1. CuAu-I AlGaAs2: PBE+D3(BJ) atomic volume 22.8 Å³ per atom
2. TaNb2C3 (space group Immm, no. 71): LDA near-Fermi-level density of states (DOS, window half-width ≈ 0.2 eV) 0.326 states/eV per atom
3. Pb2ZrTiO6 (space group I4mm), +2% biaxial strain in the (100) plane: PET-OMAD-S (machine-learned potential) E_strained − E_unstrained 6.293 meV atom⁻¹, avg. in-plane stress (+ = tension) 3.622 GPa
4. WMoS4 (space group P-6m2, no. 187), +0.5% (0001) biaxial strain: LDA hole conductivity effective mass (directional harmonic mean) 0.650 m_0
5. Co (space group Fmmm, no. 69): PBEsol (remark: not the ground state) magnetization M 0.00 μB per atom; vs experimental value: Co (P63/mmc): saturation moment per atom 1.72 μB (bulk)
6. Mg5STe4 (space group R3m, no. 160): MACE-MPA-0 (machine-learned potential) (remark: without LO-TO splitting) highest optical phonon frequency at Γ 342 cm^-1
7. TaSnSe4, isolated sheet, strained +1% along both in-plane axes: PET-MAD-S 1.6 (machine-learned potential) E_strained − E_unstrained 2.071 meV atom⁻¹, average in-plane stress σ2D (+ tensile, − compressive) 0.783 N/m
8. La4LuSc3O12 (space group P-1, no. 2), +3% shear deformation between [010] and [100]: PBEsol computed direct band gap 3.783 eV
9. HgGa2S4 (space group Ama2): PW91 hole conductivity effective mass (directional harmonic mean) 0.472 m_0
10. zinc-blende SnC, ε_[110] = +0.8%, uniaxial: HSE06@PBE computed band gap 1.48 eV
11. bronze-phase TiO2: GFN1-xTB (tight binding) bulk elastic modulus 142 GPa; vs experimental value: TiO2 (rutile, P42/mnm): bulk modulus 222 GPa (K' fixed at 4, high-pressure X-ray diffraction)
12. Ba2ZrTiO6 (space group P4/mmm, no. 123), +3% shear deformation between [001] and [110]: PBE electron band mass 0.62 m_0